Simulation summary

Crystal & Space group & experiment & Theory & K0 [GPa] \\
\hline
HfTiSi4 & Amm2 & - & r²SCAN & 135 \\
Ba5Mg4Ag4 & I4/m & - & r²SCAN & 25 \\
tungstenite (tungsten(IV) sulfide) & P6_3/mmc & bulk modulus = 61 GPa & r2SCAN+rVV10 & 61 \\
H-lanthanum orthoborate & - & - & r²SCAN & 111 \\
Cu2CoO4 & Fd-3m & - & r2SCAN+U & 185 \\
leucophanite (NaCaBeSi2O6F) & - & - & r²SCAN & 102 \\
Y5Bi4Se & R-3m & - & r2SCAN+rVV10 & 64 \\
La3Bi2Se & P-3m1 & - & r2SCAN+rVV10 & 59 \\
BaPd3As & Imma & - & r²SCAN & 88 \\
Zr3Zn3O & Fd-3m & - & GGA-PBEsol & 138 \\
SrAu3Al4 & P4/mmm & - & r²SCAN & 90 \\
MgAgGa & Immm & - & r²SCAN & 69 \\